Computed values

formula, symmetry, method, formation enthalpy [eV per atom], measured
orthorhombic Li1 N3 Ti2, "Cmcm, orthorhombic", DFT-r2SCAN, -1.57, -
rhombohedral S2 Tl1 Y1, "R3̄m, rhombohedral", DFT-r2SCAN, -1.74, -
tetragonal Be2 La1 N2, "P4/mbm, tetragonal", r2SCAN+rVV10, -1.30, -
Ni4SiP6S, R3, DFT-r2SCAN, -0.44, -
rhombohedral Hf3 N4 Sc1, "R3̄m, rhombohedral", DFT-r2SCAN, -2.01, -
rhombohedral Ca3SiO5, R3m, DFT-r2SCAN, -3.25, "formation enthalpy -2929 kJ/mol (hatrurite, 298 K)"
Li4CuAlSi2, P-4m2, DFT-r2SCAN, -0.28, -
tetragonal Be1 Ru4 Si2 Ti1, "I4₁/amd, tetragonal", DFT-r2SCAN, -0.76, -
Mg7Si2Bi2, Fd-3m, DFT-r2SCAN, -0.17, -
monoclinic Mo2 O11 Ta2, "C2/m, monoclinic", DFT-r2SCAN, -2.52, -
monoclinic La2 Mg1 O8 Sr2, "C2/c, monoclinic", DFT-r2SCAN, -2.78, -
cubic Mg1 Pd2 Tl1, "Fm3̄m, cubic", DFT-r2SCAN, -0.45, -